1. theta-TaN [#187], vacancy-mediated platinum diffusion on the tantalum sublattice, path: the lowest for long-range travel within one plane: RPBE (remark: not checked against measurements) lowest principal component of the activation elastic dipole tensor, transition state minus the orientation average of the ground state (positive if the crystal expands) 1.0 eV, second-largest eigenvalue of the migration dipole tensor P_sad − ⟨Pgs⟩, ground state averaged over its orientations, positive sign for dilation 2.8 eV, largest principal value of the saddle-point elastic dipole tensor relative to the orientationally averaged ground-state dipole tensor (positive for lattice expansion) 14.2 eV
2. cubic Ge [#227], Mn on Ge's site at the 90° Shockley partial, Burgers vector 1/6⟨112⟩, line along ⟨110⟩, glide plane (111), core structure: glide set, with the double-period reconstruction, one defect per 16.1 Å of line: DFT-r2SCAN (remark: not checked against measurements) charge transition level ε(0/-1) in the bulk, relative to the VBM 0.13 eV, charge transition level ε(-1/-2) in the bulk, relative to the VBM 0.29 eV
3. diamond cubic Si [#227], tin-platinum pair (Sn_{Si}–Pt_{Si}), charge -1, spin 1/2, about C1 symmetry, nucleus: Si with 4 Si at 2.36 to 2.37 Å, 3.83 Å from the atom with the most spin, mean of 2 alike: r2SCAN on HSE06 geometries (remark: sensitive to the k-mesh; rough, as it's sensitive to the k-mesh; the isotropic part lacks core polarization) isotropic hyperfine constant a(²⁹Si) -36.9 MHz, anisotropic HF interaction constant b for ²⁹Si (defined by A∥ = a + 2b) -3.44 MHz
4. aqueous H2O2/NH3 oxidation of the Si-H bond, with Si(SiH3)(OH)2-H as a cluster model of silicon, stepwise oxidation mechanism, with 3 additional explicit waters, etchant as a preformed complex at 1 M: ωB97M-V/SMD//B3LYP-D4 (remark: this method missed its lab check) largest free energy barrier at 25 °C measured from the reactants or any preceding minimum 76.8 kJ mol⁻¹, log₁₀(k_TST/s⁻¹) per bond (25 °C, [preassociated etchant] = 1 M) -0.7
5. (100) surface of Si0.5Ge0.5 in the 2×1 reconstruction with one Cl at each end of every dimer, etch step (*Ge)2GeCl2 → the surface without it + GeCl2(g) (GeCl2 leaving; once the site has reacted with 1 HCl), at the Ge that starts bonded to Cl at 2.17, Cl at 2.18, Ge at 2.45 and Ge at 2.46 Å, whose 2.45 Å bond breaks, whose 2.46 Å bond breaks, 1.22 nm² cell: rev-vdW-DF2//r2SCAN+rVV10 (remark: r2SCAN+rVV10 missed its lab check on barriers; includes the strain of a crowded layer; one random arrangement of the alloy) E_act 0.96 eV, Ea,rev (from an intermediate) 0.53 eV, overall activation energy (maximum energy rise from any state to any later state, desorption included) 1.24 eV
6. beta-Si3N4 [#176], hafnium-carbon pair (Hf_{Si}–C_{Si}), total magnetization (μB): 0 for q = 0, 1 for q = -1: r2SCAN + one-dimensional multiphonon theory with HSE06 coupling (remark: other routes probably dominate; such values missed their lab check badly, and real capture can be far faster) direct multiphonon hole capture cross-section at 300 K, charge state -1 2.6e-23 cm²
7. neutral aqueous hydrolysis of SiF3–Ge(SiH3)3 (a cluster mimicking SiGe) at the Si–Ge bond, +3 explicit H2O, pure H2O, associative: ωB97M-V/SMD//B3LYP-D4 (remark: this method missed its lab check; ωB97M-V's barriers for Ge and SiGe are far above those from measured etch rates) gas-phase electronic term ΔE‡_gas of the Gibbs energy of activation at 25 °C 108.3 kJ mol⁻¹, implicit solvation contribution to the free energy barrier at 25 °C -106.0 kJ mol⁻¹, ZPE correction to the activation free energy at 25 °C 4.6 kJ mol⁻¹, ΔH_therm contribution to ΔG‡(25 °C) -2.3 kJ mol⁻¹, contribution of the entropy of activation to ΔG‡ at 25 °C (−TΔS‡) 49.9 kJ mol⁻¹
8. bixbyite In2O3 [#206], molybdenum-aluminum pair (Mo_{In}–Al_{In}), charge +1, spin 1, on the In site with 6 O at a mean 2.18 Å and the In site with 6 O at a mean 2.19 Å, about C1 symmetry, nucleus: In with 6 O at 2.12 to 2.26 Å, 3.3 Å from the atom with the most spin: DD-PBE0 on HSE06 geometries NQCC of ¹¹⁵In 143 MHz, spin density integrated over the atom's Voronoi cell 0.009 electrons